{"compound": "N1 Nb1 V1", "space_group": "P4/nmm, tetragonal", "method": "LDA (VWN)+SOC", "theoretical electronic band gap [eV]": 0.0}
{"compound": "ordered AlP₀.₅As₀.₅", "space_group": "Pmn2₁, orthorhombic", "method": "HISS", "theoretical electronic band gap [eV]": 2.4}
{"compound": "ordered CsCuTe₀.₂₅Se₀.₇₅", "space_group": "Cm, monoclinic", "method": "HSE", "theoretical electronic band gap [eV]": 2.7}
{"compound": "Ru2Cu", "space_group": "R32", "method": "r²SCAN", "theoretical electronic band gap [eV]": 0.0}
{"compound": "TaPt2", "space_group": "Immm", "method": "HSE", "theoretical electronic band gap [eV]": 0.0}
{"compound": "As1 Sb1 Sr1", "space_group": "Cmcm, orthorhombic", "method": "MS-B86bl", "theoretical electronic band gap [eV]": 0.0}
{"compound": "Au8 Hf1 Sc1 Zn2", "space_group": "P1̄, triclinic", "system": "under 4.5 GPa pressure", "method": "WC", "theoretical electronic band gap [eV]": 0.0}
{"compound": "Al2 B2 N1 P3", "space_group": "C2, monoclinic", "method": "GGA-PBEsol", "theoretical electronic band gap [eV]": 0.0}